amorphous phase of InGaZnO4 (3 K/ps quench), H atom (neighbours Ga at 1.67 Å (which has 3 O), Zn at 1.97 Å (3 O), In at 2.27 Å (4 O); nearest O at 2.70 and 2.80 Å) at an O vacancy holding two H (charge +2; as one H on metal and a hydroxyl; the missing O was bonded to 2 In, 1 Ga and 1 Zn; nearest metals Ga at 1.9 Å, Zn at 2.1 Å, In at 2.3 Å, In at 2.5 Å and Zn at 3.3 Å) by DFT (r2SCAN) (remark: such values missed their lab check, which had only other elements; a learned potential made the glass) -> quadrupole coupling C_Q of ²H 0.050 MHz, field-gradient asymmetry η 0.35